Simulation summary

With unimolecular rate theory on CCSD(T)//PBE0-D3(BJ), we obtain for gaseous MoO2Br2 (10 Pa partial pressure, N₂ buffer gas at 100 Pa) (remark: the same calculation in ωB97M-V missed its lab check on main-group rates) a log10 of the upper limit to the total single-step unimolecular decomposition rate in s⁻¹ at 100 °C of -31.8, a log10 of the upper limit to the total single-step unimolecular decomposition rate in s⁻¹ at 200 °C of -22.0, a log10 of the upper limit to the total single-step unimolecular decomposition rate in s⁻¹ at 300 °C of -15.8 and a log10 of the upper limit to the total single-step unimolecular decomposition rate in s⁻¹ at 400 °C of -11.5.
Calculations on the reaction C2H5O* → C2H4O + H* at a full inhibitor layer of ethanol (bound by EtOH + OH* → C2H5O* + H2O; 3.4 per nm²) on native oxide of tungsten, modeled as amorphous WO₃ with 4.1 OH per nm² (in-plane cell area 1.46 nm²) with optB88-vdW//r2SCAN+rVV10 (remark: r2SCAN+rVV10 missed its lab check on layers' densities and losses; may be too low, as electrons probably enter the slab's coarsely sampled conduction band; one patch of a glass that a learned potential made) yield an activation barrier of 2.18 eV, a reaction energy excluding product desorption of 2.17 eV, a reaction energy ΔE, products fully separated of 3.00 eV and an E_des of the gaseous product of 0.82 eV.
With rev-vdW-DF2, we obtain for the reaction CH3C(CH2)CH3* → CH3C(CH2)CH2* + H* on Ru(10-11) (remark: this method missed its lab check) an E_a from the adsorbed reactant of 0.20 eV and a TS energy vs. gas-phase reactant of -1.39 eV.
Calculations on a single Ru adatom on a single pseudomorphic layer of Ni on Cu(111) with DFT (PBEsol) (remark: not checked against measurements; the added element's arrangement is assumed) yield an adatom migration barrier for hopping in the most favorable direction of 0.109 eV.
With ωB97M-V/SMD//B3LYP-D4, we obtain for the aqueous oxidation of the Si-P bond of SiH2(OH)-PH2 (a cluster model of phosphorus-doped silicon) by HO2⁻ (stepwise oxidative pathway, 1 M etchant, 3 added explicit waters) (remark: this method missed its lab check) a Δ‡G at 25 °C (greatest increase from the reactants or any preceding local minimum) of 47.8 kJ mol⁻¹, a log10 of the Eyring rate constant per bond (s⁻¹) at 25 °C and 1 M etchant of 4.4 and a decimal logarithm of the second-order Eyring rate coefficient per bond in dm³ mol⁻¹ s⁻¹ at 25 °C and infinite dilution of 6.9.
Calculations on Sc2Os5B4 in Pbam (r2SCAN structure, axes c < a < b) with r2SCAN + Boltzmann transport with a constant mean free path (remark: this method missed its lab check; so anisotropic that a polycrystal's value can lie far from the mean) yield a 1/(e·abs(mean R_H)) at 295 K of 0.561 ×10²² cm⁻³ and a Hall mobility per nanometre of carrier mean free path (T = 295 K) of 2.07 cm²/Vs.
With harmonic transition-state theory on rev-vdW-DF2, we obtain for the reaction H₂O* + F* → HF* + OH* on Si-terminated tetragonal WSi₂(112) (remark: this method missed its lab check on barriers; the surface itself rearranges) a log10(k_f/s⁻¹) at 200 °C, per site at unit coverages of 6.3, a log10(k_f/s⁻¹) at 300 °C, per site at unit coverages of 7.2, a log10(k_f/s⁻¹) at 400 °C, per site at unit coverages of 7.8 and a log10 of the reverse rate constant in s⁻¹ at 300 °C, per site at unit coverages of 10.9.
With PBE0-D3(BJ), we obtain for the gas-phase reaction AlMe2(NC4H8) → AlMe2 + NC4H8 (NC4H8: pyrrolidino) (remark: not checked against measurements) a bond dissociation enthalpy (BDE) at 298 K of 368.4 kJ mol⁻¹ and a reaction entropy at 298 K and 1 bar of 175 J/(mol K).
With ωB97M-V//ωB97X-D3(BJ), we obtain for the gas-phase dissociation SbH2(SiMe3)⁺ → SbH2⁺ + SiMe3 (remark: not checked against measurements) a dissociation energy at 0 K of 3.47 eV.
Calculations on germanium replacing nitrogen (Ge(N)) in GaN (total magnetization (μB): 0 for q = +5, 1 for q = +4, metastable minimum for q = +5) with DD-r2SCAN (remark: it has rearranged away from the named sites; the same atoms are lower as another defect; one charge is never the lowest (negative U); an unsure charge correction) yield an ε(+4/+5) − E_v of 0.11 eV and an E_c − ε(+4/+5) of 3.58 eV.
Calculations on wurtzite GaN:Ti with 18.8% cation-site substitution and 6.25% of cation sites vacant for charge compensation (relaxed lattice parameters and positions (zero stress), one Ga₃₆Ti₉N₄₈ SQS, no configurational averaging) with hybrid DFT (HSE06) (remark: not checked against measurements) yield a lattice parameter a of 3.218 Å and a cell parameter c of 5.151 Å.
Calculations on chain-C6 adsorbed on Si-terminated TaSi2(10-12) (chain-C6: a chain of bare carbon atoms) with RPBE//rev-vdW-DF2 (remark: the same calculation in rev-vdW-DF2 missed its lab check) yield a formation energy relative to CH₄(g) and H₂(g) of 10.81 eV.
Calculations on coherently strained W on Nb(100) (3 ML film) with r2SCAN+rVV10 yield a work function, φ of 4.07 eV, a nearest-neighbor distance from the first layer to substrate Nb of 2.79 Å, a net Bader charge per atom of the first layer of -0.33 e, an absolute Hirshfeld spin moment per atom of the top layer of 0.65 Bohr magnetons and a surface d-band center vs. E_F, top layer of 0.12 eV.
With r2SCAN+rVV10//rev-vdW-DF2, we obtain for Mo-covered Mo₃Si(110) surface with Si termination (atomic Mo adlayer) (slab cell with a surface area of 1.35 nm²) (remark: not checked against measurements; lies above a mixture of thinner and denser layers in rev-vdW-DF2) a mean formation energy per adsorbate at 3.0 per nm², against Mo(s) of 0.86 eV, a mean formation energy per adsorbate at 5.9 per nm², against Mo(s) of 0.70 eV, a mean formation energy per adsorbate at 8.9 per nm², against Mo(s) of 0.68 eV, a mean formation energy per adsorbate at 10.3 per nm², against Mo(s) of 0.66 eV, a mean formation energy per adsorbate at 11.8 per nm², against Mo(s) of 0.61 eV and a mean formation energy per adsorbate at 13.3 per nm², against Mo(s) of 0.57 eV.
With r2SCAN+rVV10, we obtain for W-substitutional Rh in freestanding ML 2H-WS₂ (remark: such values missed their lab check) an ε(−1/0) − E_v of 1.43 eV, an E_c − ε(−1/0) of 0.54 eV, a (0/-1) charge transition level relative to the vacuum level of -4.52 eV, an ε(−2/−1) − E_v of 2.57 eV, an E_c − ε(−2/−1) of -0.60 eV and a (-1/-2) charge transition level relative to the vacuum level of -3.38 eV.
With CCSD(T)//ωB97X-D3(BJ), we obtain for the gas-phase dissociation HfCl3(NHMe) → HfCl3 + NHMe (remark: not checked against measurements) a bond dissociation energy at 0 K of 4.44 eV.
With harmonic transition-state theory on optB88-vdW//rev-vdW-DF2, we obtain for Co(NO)(ads) → Co(ads) + NO(ads) on Co(0001) (remark: the same calculation in rev-vdW-DF2 missed its lab check on barriers) a log10 of the reverse rate constant in s⁻¹ at 300 °C, per site at unit coverages of 10.2.
With PW6B95-D3(BJ)//ωB97X-D3(BJ), we obtain for the homogeneous gas reaction TiCl₄ + SiCl₃ → TiCl₃ + SiCl₄ (abstraction route) (remark: the same calculation in ωB97M-V missed its lab check on transition metals' reaction enthalpies) a H(products) − H(reactants) at 298 K of -89.0 kJ mol⁻¹.
Calculations on the process SI₂(g) + e⁻ → SI(g) + I⁺(g) + 2e⁻ with ωB97M-V//ωB97X-D3(BJ) (remark: not checked against measurements) yield a thermodynamic threshold energy at 0 K of 11.85 eV.
Calculations on gaseous Zr(NH2)⁻ (triplet, anion of: amidozirconium) with ωB97X-D3(BJ) yield a ZPE of 0.605 eV.
Calculations on the reaction O-H* + HfCp2Me2 → O-Hf(C5H5)2Me* + CH4 (HfCp2Me2 = bis(cyclopentadienyl)dimethylhafnium) at a full inhibitor layer of bis(dimethylamino)dimethylsilane (bound by SiMe2(NMe2)2 + H* → SiC4H12N* + C2H7N; 2.1 per nm²) on a-SiO₂ (4.1 OH/nm²) (lateral cell area 1.45 nm², under 10 Pa of gas) with transition-state theory on HSE06-D3(BJ)//r2SCAN+rVV10 (remark: not checked against measurements; one patch of a glass that a learned potential made; the slab has a lower form; with estimated vibrations) yield a log10 of net reaction events per site per second at 150 °C, disregarding competing reactions of -12.3, a log10 of net reaction events per site per second at 250 °C, disregarding competing reactions of -10.4 and a log10 of net reaction events per site per second at 350 °C, disregarding competing reactions of -9.1.
Calculations on the gas-phase reaction YCp3(thf) → YCp3 + THF (thf: tetrahydrofuran) with ωB97M-V//PBE0-D3(BJ) (remark: not checked against measurements) yield a bond dissociation enthalpy (BDE) at 298 K of 69.5 kJ mol⁻¹, a ΔG (298 K, 1 bar) of 19 kJ mol⁻¹, a ΔG (500 K, 1 bar) of -16 kJ mol⁻¹ and a ΔG (700 K, 1 bar) of -50 kJ mol⁻¹.
With DFT-LDA, we obtain for wurtzite AlN with In on 8.33% of the cation sites and La on 8.33% of the cation sites (stress-free, one quasi-random Al40In4La4N48 cell, single domain) (remark: not checked against measurements) a piezoelectric stress coefficient e33 of 1.60 C m⁻², a piezoelectric stress coefficient e31 of -0.64 C m⁻², a piezoelectric stress coefficient e15 of -0.52 C m⁻² and a clamped-film piezoelectric coefficient e31,f of -1.20 C m⁻².
Calculations on the reaction MoCl5 → MoCl4* + Cl* at a full inhibitor layer of butyltrihydroxysilane (bound by Si(nBu)(OH)3 → SiC4H11O3* + ½ H2; 5.6 per nm²), less one molecule per cell, on TiN (100), bare (in-plane cell area 1.78 nm²) with rev-vdW-DF2//r2SCAN+rVV10 (remark: not checked against measurements; an unconfirmed saddle) yield a TS energy relative to separated reactants of -0.57 eV and an inhibitor-induced shift in transition-state energy (inhibited minus uninhibited surface, each at its best site) of 4.25 eV.
With DFT (PBEsol), we obtain for indium interstitial migration in α-Al₂O₃ in R3̄c (path: the lowest for long-range travel, charge +3) (remark: not checked against measurements) an E_mig of 3.37 eV, a ΔV_m (> 0 if the migration barrier rises under compression) of 6.6 Å3, a strain derivative of the migration barrier for biaxial strain in the (001) plane (tensile positive) of 229 meV/%, a lower limit over orientations of the slope of hopping barrier versus tensile strain, uniaxial loading along [100] of 55 meV/% and a maximum strain derivative of the migration barrier over orientations, uniaxial stress along [100] (tensile strain positive) of 109 meV/%.
Calculations on the 11 non-hydroxyl O atoms (those within 4 Å of the defect) at interstitial H (charge -1; as a hydroxyl; nearest metals In at 2.2 Å, In at 2.4 Å, In at 2.5 Å, In at 3.0 Å and In at 3.4 Å) in amorphous In₂O₃ with DFT (r2SCAN) (remark: not checked against measurements; a learned potential made the glass; it may ionize in a larger cell; metals trap two of the electrons, and in HSE06 such forms are almost never as stable as charge +1; without the cell's charged background, about 0.2 eV higher per unit of positive charge) yield a site-averaged initial-state O 1s CLBE shift relative to the same sites without the defect of 0.02 eV.
With ωB97M-V/SMD//B3LYP-D4, we obtain for TS2 (aqueous In–As cleavage by OH⁻, InCl₂(H₂O)-AsH₂ cluster model of InAs) (3 further explicit waters, etchant at 1 mol/L, hydrolysis; at this point: In-As breaks) a Wiberg bond index (WBI) for the In-As bond to the departing group of 0.14, a net atomic charge of the indium centre from intrinsic atomic orbitals of 1.28 e and a leaving-arsenic IAO charge of 0.16 e.
With harmonic transition-state theory on RPBE//rev-vdW-DF2, we obtain for the reaction SiH3N(C(CH3)(NCH3))(CH3)* → Me-amd* + SiH3* on Sc/Si-terminated ScSi(010) (axes c < a < b) (Me-amd: N,N'-dimethylacetamidinate) (remark: it probably has a faster way to split) a log10(k_1/s⁻¹), forward step, T = 200 °C of 12.6, a log10(k_1/s⁻¹), forward step, T = 300 °C of 12.8, a log10(k_1/s⁻¹), forward step, T = 400 °C of 12.9 and a log10 of the reactive sticking coefficient at 300 °C of -0.2.
With DFT (PBEsol), we obtain for m-phase Hf₀.₅Zr₀.₅O₂ (P21/c), Al dopant at 6.25% of cation sites, O vacancies at 1.56% (charge-compensating) and 3.12% (uncompensated) of O sites (relaxed lattice parameters and positions (zero stress), one Hf₁₅Zr₁₅Al₂O₆₁ SQS, no configurational averaging) (remark: not checked against measurements) a mean static relative permittivity at constant strain of 19.5, an average ion-clamped dielectric constant ε_∞ of 5.58, a lowest eigenvalue of the clamped static dielectric tensor of 16.2, a middle eigenvalue of the static dielectric tensor at fixed strain of 20.4 and a largest principal static ε_r at constant strain of 22.0.
Calculations on an In atom (with a share of the trapped electrons; neighbours O at 2.10, 2.12 and 2.15 Å; nearest metal Zn at 2.91 Å; 3.0 Å from the defect) at interstitial H (charge -1; as a hydroxyl; nearest metals In at 2.5 Å, In at 2.6 Å, Zn at 2.6 Å, Zn at 2.7 Å and In at 2.9 Å) in a-InGaZnO (In:Ga:Zn = 5:1:6) with LAK ΔSCF on r2SCAN geometries (remark: not checked against measurements; a learned potential made the glass; it may ionize in a larger cell; metals trap two of the electrons, and in HSE06 such forms are almost never as stable as charge +1; includes a lasting rearrangement of the glass; without the cell's charged background, about 0.2 eV higher per unit of positive charge) yield an In 3d BE shift vs. mean In BE of the defect-free film of -0.35 eV.
With TASK on r2SCAN geometries, we obtain for heavily doped InGaZnO₄ (R3m) in which 3.1×10²¹ zirconium atoms per cm³ replace 25% of the indium atoms (ordered uncharged dopants in a crystal with separate gallium and zinc layers, r2SCAN-optimized lattice of the undoped material, spin-orbit effects ignored) (remark: the same calculation in HSE06 missed its lab check) an increase in the optical gap ΔE_g,opt (undoped host, rigid bands, equal electron density) of 1.906 eV, an optical effective mass for the same electron doping modeled by a rigid Fermi-level shift in the undoped host of 0.655 mₑ and a rigid-band unscreened plasma energy of the pristine host at equal electron density of 2.54 eV.
Calculations on [Ba(C₂H₆O₇P₂)(H₂O)₆] dissolved in water (capped square antiprismatic, singlet, ligand bound by 1 alcohol OH and 2 phosphoryl O, protonated at coordinated alcohol O and phosphoryl O ×2; ligand, in any protonation state: 1-hydroxyethane-1,1-diphosphonate) with ωB97M-V/SMD//B3LYP-D4 with 12 explicit outer waters yield a Σq_IAO(outer H2O) of 0.05 e.